A (110) surface slab of AgZnTe2 (about 9 Å thick, with Se for the outermost Te) was studied in SOGGA (remark: doubtful: the cells may differ in a second way, such as a distortion that only some of them made, so their differences needn't come from the stated change), where its N(E) within ~0.2 eV of E_F equals 0.564 states/eV per atom. Within HSE06, the Cd4S3Se(110) surface (space group Pmn2_1) (10.9 Å film) is found to have a CBM depth below vacuum of 4.05 eV. Within PBEsol, a neutral Ti vacancy (next to 3 Cu and 5 Ru) in Ti2Ta2Ru3Cu (space group R3m) (32-atom cell, from the pure elements) (remark: doubtful) is found to have a ΔE_f of 2.11 eV. Within PBEsol+DMFT, a free-standing 2D crystal of MnS2 (space group P-3m1) (1 layer) is found to have a largest long-lived d-shell local moment in the paramagnetic state of 2.943 Bohr magnetons and a largest instantaneous d-shell moment m_inst of 3.209 Bohr magnetons. Within HSE12s, the Ba5Zn4Ga(110) surface (space group P4/mmm) (8.5 Å film) is found to have a calculated E_g of 0.00 eV. Within r2SCAN, HgZn2STeSe (space group Cm) is found to have a calculated E_g of 0.16 eV. LaZr2Ga2 (space group I4/mmm) was studied in HSE06 (remark: doubtful: it includes the strain energy of another functional's geometry), where its heat of formation equals -0.47 eV atom⁻¹. Within HSEsol, Ga substituting for Ti in α-Ti (space group P63/mmc) (3.12% Ga) is found to have a N(E) within ~0.4 eV of E_F of 0.658 states/eV per atom. Within HSE06, the CaAlAsO(11-20) surface (space group P6_3mc) (9.7 Å film) is found to have a CBM depth below vacuum of 2.19 eV. The (010) surface of Al2GaPAs2 (space group Imm2) (5.9 Å film) was studied in revTPSS, where its ionization energy equals 5.42 eV. Within rVV10, NiTa2F12 (space group P-1) is found to have a lowest optical phonon frequency at Γ (imaginary shown as negative) of 65.03 1/cm. A (100) surface slab of Au3InGaSb (about 8 Å thick (on the ordered crystal's own axes), with Al for the outermost In) was studied in PBEsol, where its E_vac − E_F equals 4.35 eV. A (100) surface slab of Mn2Pt5Zn (about 8 Å thick ({110} on the underlying cubic axes), with Fe for the outermost Mn) was studied in r2SCAN, where its N(E) within ~0.2 eV of E_F equals 0.534 states/eV per atom, its spin polarization near the Fermi level equals -17.36 % and its largest local spin magnetic moment μ_spin equals 4.140 Bohr magnetons. Within r²SCAN+SOC, a neutral rhodium vacancy in LaRh2CoGa4 (space group R-3m) (32-atom cell, from the pure elements) (remark: doubtful: it includes the strain energy of another functional's geometry) is found to have a ΔE_f of 1.78 eV. Within EAM (force field), the Ta5Pd(100) surface (space group Cmmm) (6.9 Å film) is found to have a surface energy per unit area of 1.82 J/m². Within r2SCAN, the SnNi2Se3(0001) surface (space group P-3m1) (10.1 Å film) is found to have an E_vac − E_F of 4.67 eV. Al (space group P4_132) was studied in optB86b-vdW (remark: doubtful), where its N(E) within ~0.4 eV of E_F equals 0.389 states/eV per atom. Within LDA, the In3Ga2As5(100) surface (space group C2) (14.0 Å film) is found to have a CBM depth below vacuum of 3.81 eV. Rb2Li2PbO4 (space group C2/m) was studied in MACE-MPA-0 (machine-learned potential), where its lowest optical phonon frequency at Γ (imaginary shown as negative) equals 51.45 1/cm. Within r2SCAN, P substituting for As (site 6 of 6) in In6AlAs6Sb (space group R3m) (5.56% P) is found to have a lattice constant a of 4.311 Å, a c of 74.34 Å, an avg. dopant–NN distance (4 neighbors) of 2.579 Å and a ΔV_atom/V_atom of -0.447 %. Within SevenNet-0 (machine-learned potential), the ScFeC2(100) surface (space group P4/nmm) (5.0 Å film) is found to have a surface energy per unit area of 1.87 J/m². the NaMgCuF6(11-20) surface (space group P312) (5.1 Å film) was studied in r²SCAN+rVV10 (remark: doubtful: the run may have ended in a false, metastable or unconverged electronic or spin state), where its CBM depth below vacuum equals 7.66 eV. Within TASK, the GaAl2AsSb2(100) surface (space group I-4m2) (8.5 Å film) is found to have a calculated E_g of 1.40 eV. Within r²SCAN+rVV10, a cadmium-on-indium substitution (site 2 of 2) in Y2ScIn3Se6 (space group C2/m) (1 in 12) is found to have a substitution energy of 0.73 eV.